First-principles data

With r2SCAN+rVV10, we obtain for RuO4 adsorbed on a full inhibitor layer of (dimethylamino)trimethylsilane (bound by SiMe3(NMe2) + H* → SiC3H9* + C2H7N; 0.7 per nm²) on methylated a-SiO₂ representing SiOCH, with surface densities of 2.8 nm⁻² for Si-CH₃ and 1.4 nm⁻² for OH (lateral cell area: 1.45 nm²) (remark: one patch of a glass that a learned potential made; the slab may have a lower form) a closest Ru···O contact, Ru of the molecule to O of the surface of 3.45 Å, a z-position of the precursor Ru relative to the top heavy atom of the undisturbed layer of -3.1 Å and a net molecular charge in the adsorbed state (Bader partitioning) of -0.05 e.